Computed values

| crystal | system | method | remark | result |
|---|---|---|---|---|
| one molecule of CO on a suspended single-layer h-BN nanosheet with a V6 pore (one hexagon removed) whose 6 edge atoms are each decorated with one H | in its physisorption well on the way out | HSE06-D3(BJ) on r2SCAN+rVV10 geometries | - | calculated HOMO–LUMO gap at the Γ point in a periodic sheet of 72 atoms 5.12 eV |
| zinc-blende Ge0.5Si0.5 | Sn dopant on a Si site (Sn_Si), modeled as ordered, uncharged defect | HSE06 | - | on-site IFC of Sn (isotropic) 12.6 eV/Å² |
| free pair of neutral nitrogen and zirconium atoms | lowest unrestricted SCF solution located | scalar-relativistic r2SCAN | - | net unpaired electron count at an internuclear distance of 0.15 Å 1; net unpaired electron count at an internuclear distance of 0.2 Å 1; net unpaired electron count at an internuclear distance of 0.25 Å 3; net unpaired electron count at an internuclear distance of 0.3 Å 3; net unpaired electron count at an internuclear distance of 0.35 Å 3; net unpaired electron count at an internuclear distance of 0.4 Å 3 |
| thermal ALD of Ru on Ru(0001) from RuCl4, then AlH3(N(CH3)3) | doses: 10 Pa for 2 s then 100 Pa for 10 s, with 5 s purges | a mean-field microkinetic model on RPBE//rev-vdW-DF2 (worse than guessing on published processes) | this model missed its lab check; saturation is unsure, as dense layers rebuild the surface; growth; the co-reactant alone keeps depositing its own metal | net Ru deposition per ALD cycle at 100 °C 0.78 atoms/nm² |